* interstitial carbon near the interface between nitrided SiO2 and 4H-SiC(11-20), 7.3 Å into the 4H-SiC from interface 2, bonded to 1 C + 2 Si at charge +2, bonded to 1 C + 3 Si at charge -2: HSE06 (remark: one site in one model; this method missed its lab check; includes rebonding) vertical level above valence band of 4H-SiC (charge 0 to -1) 3.15 eV, relaxation energy after the vertical transition (charge 0 to -1) 0.55 eV, vertical level above valence band of 4H-SiC (charge -1 to 0) 1.39 eV, relaxation energy after the vertical transition (charge -1 to 0) 1.21 eV, mass-weighted displacement ΔQ between the charge states (0/-1) 13.8 amu^½ Å